interstitial F at the NiSi(101)/Si(111) interface, 1.95 × 10¹⁴ atoms per square centimeter by r²SCAN (remark: another sort of site lies lower; a lone dopant may differ; an idealized interface; this method failed its lab check) -> segregation energy from bulk Si -1.86 eV, segregation energy from bulk NiSi -3.43 eV, impurity energy in bulk NiSi relative to bulk silicon 1.57 eV, electron Schottky barrier height shift, doped minus undoped 0.27 eV
In0.5625Al0.4375As0.0625P0.9375/In0.75Ga0.25P on GaAs(001) by HSE06 + SOC -> conduction-band edge of In0.75Ga0.25P above that of In0.5625Al0.4375As0.0625P0.9375 -0.315 eV, valence-band edge of In0.5625Al0.4375As0.0625P0.9375 above that of In0.75Ga0.25P -0.256 eV, theoretical energy gap of In0.5625Al0.4375As0.0625P0.9375 2.186 eV, theoretical energy gap of In0.75Ga0.25P 1.615 eV
1L-WSi2N4/1L-antimonene by r2SCAN+rVV10 with HSE06 band edges -> conduction-band edge of WSi2N4 above that of antimonene 0.402 eV
1L-ZrSeS/1L-WS2 by r2SCAN+rVV10 with HSE06 band edges -> conduction-band edge of ZrSeS above that of WS2 -1.026 eV
largely disordered WY on amorphous HfO2 with 7 O/nm² between them by r²SCAN (remark: a learned potential made the glass; this method failed its lab check) -> EWF 3.272 eV
Cmc21 WP2(010) on I4/mcm CsN3(101) by r2SCAN+rVV10 (remark: this method failed a lab check: work of separation) -> W_sep 0.67 J/m²
NbNi3 on top of 3C-SiC (100) by r²SCAN -> interfacial energy 1.23 J/m²
rocksaline MgMoN2 (0001) deposited on monoclinic BiO2 (100) by r2SCAN+rVV10 -> W_sep 2.98 J/m², shortest distance across the interface 1.93 Å, dipole-induced potential shift at the interface -2.03 eV